Simulation summary

Within r²SCAN with HSE06 band edges, Si on O's site in HfZrO4 (space group P21) (an ordered alloy, on the 2a site with 2 Zr + 1 Hf + 1 O neighbours at a mean 2.21 Å) (remark: such peaks were too low in GaN) is found to have an emission maximum assuming radiative hole capture by a center of charge +2 of 1.91 eV.
Within HSE06 on r²SCAN geometries, c-Si (Fd-3m) at a substitutional Ga doping level of 9.2×10²⁰ cm⁻³ (atomic fraction 1.85%) (periodic array of neutral dopants, at the undoped r2SCAN lattice, no spin-orbit coupling) (remark: not checked against measurements) is found to have a hole–dopant coupling strength (RMS matrix element × cell volume, Δk = 0.67 Å⁻¹, 0.38 eV from the VBM) of 47 eV Å³.
Within harmonic transition-state theory on RPBE//rev-vdW-DF2, the reaction MoF3* → MoF2* + F* on Mo(111) is found to have a log10(k_f/s⁻¹) at 200 °C of 11.8, a log10(k_f/s⁻¹) at 300 °C of 12.0, a log10(k_f/s⁻¹) at 400 °C of 12.1 and a log₁₀(k_−1/s⁻¹), reverse step, per site with θ = 1 for each reacting adsorbate, T = 300 °C of 10.6.
Within r2SCAN, a Zn atom (bonded to 4 O at 1.94 to 2.15 Å) in amorphous InGaZnO4 cooled from the melt at 3 K/ps (defect-free, quenched sample 8) (remark: such values missed their lab check; a learned potential made the glass) is found to have an electric quadrupole interaction constant C_Q(⁶⁷Zn) of 33.9 MHz and an asymmetry η_Q of the quadrupole coupling tensor of 0.41.